[HSE06 on r2SCAN geometries] a-InGaZnO (In:Ga:Zn = 4:2:3), In atom (bonded to 5 O; to 6 O without the defect; 2.31 Å from the defect) at an O vacancy (charge 0; the missing O was bonded to 2 In and 1 Ga; nearest metals Ga at 1.4 Å, In at 1.8 Å, In at 2.3 Å, Zn at 2.7 Å and Zn at 3.4 Å) (remark: such values missed their lab check, which had only other elements; a learned potential made the glass): ¹¹⁵In NMR quadrupolar coupling parameter C_Q = 230 MHz